Computed values

## KLiCu2Cl4 (space group I222)
r2SCAN results
harmonic mean of the directional hole effective masses: 1.262 m0

## Mg2NiSi (space group P63/mmc), (10-10) surface, 7.1 Å film
PBEsol results
vacuum work function: 3.49 eV

## Li3SbO4 (space group P2/c), S substituting for O (6-fold site), 4.17% S
DD-r2SCANH results
theoretical widest DOS gap near the Fermi level E_F: 5.121 eV
theoretical highest occupied to lowest unoccupied eigenvalue gap: 5.121 eV

## tetragonal Y-Pd-Ga compound Y2PdGa (space group P4/mmm, #123), (110) surface, 12.4 Å thick layer
HSE06 results
remark: doubtful: it includes the strain energy of another functional's geometry
specific surface energy: 1.11 J/m^2

## orthorhombic Y-In-Sn compound Y2In5Sn (space group Pbam, #55), In_{Sn}⁰, 32-atom supercell, elemental reference states
WC results
remark: doubtful: it includes the strain energy of another functional's geometry
formation energy: 0.11 eV

## ScRhPtSn (space group I-4m2), (100) surface, 8.4 Å film
r2SCAN results
⟨d_NN⟩: 2.712 Å
film thickness t from the outermost nuclear positions: 6.841 Å
smallest interatomic separation: 2.561 Å

## hexagonal Sc2NbB6 (scandium niobium boride) (space group P6/mmm, #191)
r2SCAN results
bulk elastic modulus: 230 GPa

## Y2Ge3 (space group Immm)
BEEF-vdW results
remark: doubtful: it includes the strain energy of another functional's geometry
ΔE_f: -0.72 eV per atom

## cubic Cu6InO8 (copper indium oxide) (space group Fm-3m, #225)
LDA results
remark: doubtful: it includes the strain energy of another functional's geometry
ΔE_f: -0.93 eV per atom

## InGaAl2N4 (space group C2/m), (010) surface, 4.5 Å film
PBEsol results
vacuum work function: 4.61 eV

## FrZnBi (space group P-6m2), (11-20) surface, 11.7 Å film
r2SCAN+SOC results
EA: 2.70 eV

## In5Ga3P3As5 (space group Pmm2), neutral In vacancy (next to 2 As and 2 P), 32-atom cell, from the pure elements
r2SCAN results
formation energy: 3.99 eV

## γ-CuTi-type TiAg, Y_{Ti}, sublattice concentration 1/16
HSE06 results
DOS near E_F (about ±0.4 eV): 0.314 states/eV per atom

## tetragonal KMnCl3 (potassium manganese chloride) (space group I4/mcm, #140), Br_{Cl} (2-fold site), sublattice concentration 1/24
HSE06 results
theoretical widest DOS gap near the Fermi level E_F: 5.409 eV
theoretical highest occupied to lowest unoccupied eigenvalue gap: 5.409 eV
total spin magnetic moment of the cell: 0.000 μB
highest spin magnetic moment among all atomic sites: 4.593 μB

## triclinic Sc6WSi7 (scandium tungsten silicide) (space group P-1, #2), short dopant–dopant distance
r2SCAN results
d_min(W–W): 3.249 Å

## orthorhombic Al3GaSb2As2 (space group Amm2, #38)
mBJ results
harmonic mean of the directional hole effective masses: 0.306 m0

## orthorhombic ordered Zr0.75Ti0.25Se (space group Fdd2, #43)
r2SCAN results
remark: doubtful: the cells may differ in a second way, such as a distortion that only some of them made, so their differences needn't come from the stated change
mixing energy relative to TiSe and ZrSe in the Pnma structure: 32.33 meV atom⁻¹

## rhombohedral MgY2GeO6 (space group R-3, #148)
r2SCAN+rVV10 results
atomic volume: 10.8 A^3/atom

## Rh2Ni5Al7 (space group P2/m), neutral Al vacancy (site 2 of 4), 28-atom cell
r2SCAN results
DOS near E_F (about ±0.4 eV): 0.456 states/eV per atom

## BaMg11Zn (space group P-1), neutral Zn-on-Mg antisite (next to 2 Ba, 9 Mg and 1 Zn), 26-atom cell
r2SCAN results
mean outward relaxation of the nearest neighbours around the defect: -0.061 Å
max. displacement of host atoms: 0.129 Å

## Ga4Al3InAs4Sb4 (space group Cm)
vdW-DF-C09 results
remark: doubtful: it includes the strain energy of another functional's geometry
ΔE_f: -0.03 eV per atom

## SrPd2InSi (space group P4/nmm)
PBEsol results
DOS near E_F (about ±0.4 eV): 0.528 states/eV per atom
G_VRH: 30.20 GPa
Young's modulus E in the Hill approximation: 81.76 GPa
C11: 129.4 GPa
C12: 58.89 GPa
C13: 83.98 GPa

## trigonal Co-Au-Al compound CoAu3Al6 (space group P3m1, #156), (11-20) surface, 4.2 Å thick layer
BEEF-vdW results
DOS near E_F (about ±0.2 eV): 0.518 states/eV per atom

## MgTa3B8 (space group P6/mmm), neutral Ta vacancy (site 2 of 2), 48-atom cell
PBEsol results
DOS near E_F (about ±0.4 eV): 0.239 states/eV per atom

## NiGeO3 (space group R-3)
r2SCAN+rVV10 results
theoretical bandgap: 2.65 eV

## hexagonal Rb-K-Bi compound RbK2Bi (space group P-6m2, #187), Ba_{K} (next to 3 Bi and 6 K), sublattice concentration 1/12
MS1 results
remark: doubtful: the moment doesn't fit the electron count, so bands are partly filled on this k-mesh
total spin magnetic moment of the cell: 0.750 μB
highest spin magnetic moment among all atomic sites: 0.034 μB

## Sr3SSe2 (space group Immm), neutral Se vacancy, 30-atom cell, from the pure elements
r2SCAN+D4 results
remark: doubtful: it includes the strain energy of another functional's geometry
formation energy: 5.23 eV

## triclinic ordered W2.5Mo2.5Ge3 (space group P1, #1), V_{Ge}⁰ (next to 5 Mo and 5 W), 32-atom supercell, elemental reference states
LDA results
remark: doubtful: it includes the strain energy of another functional's geometry
formation energy: 2.33 eV

## tetragonal Co-Pt-Ni-Al compound CoPtNi2Al2 (space group P4mm, #99), (110) surface, 4.0 Å thick layer
SOGGA results
magnetization M: 0.19 μB per atom

## tetragonal Y-Pt-Sn compound Y2Pt2Sn (space group P4/mbm, #127), (100) surface, 7.6 Å thick layer
LDA results
DOS near E_F (about ±0.2 eV): 0.630 states/eV per atom

## triclinic BaCuN (barium copper nitride) (space group P-1, #2), O_{N} (site 1 of 2), sublattice concentration 1/12
HSE06 results
theoretical widest DOS gap near the Fermi level E_F: 0.570 eV
theoretical highest occupied to lowest unoccupied eigenvalue gap: 0.000 eV

## Ag9ZnIn2 (space group P4/mmm), neutral In vacancy, 24-atom cell
HSE06 results
DOS near E_F (about ±0.4 eV): 0.246 states/eV per atom